At the rev-vdW-DF2 level, the reaction Hf(cyclo[CCHCHCHCH])Cl* → HfCl* + cyclo[CCHCHCHCH]* on Hf/N-terminated HfN(100) (remark: the saddle is mainly another motion than the bond's breaking) shows a d(Hf–C) at the transition state for the bond being cleaved of 3.77 Å, an imaginary frequency of the transition state (magnitude, rigid slab) of 49 cm^-1, a net Bader charge of the adsorbate at the transition state of -1.04 e and a ZPE correction to the forward barrier of -0.08 eV.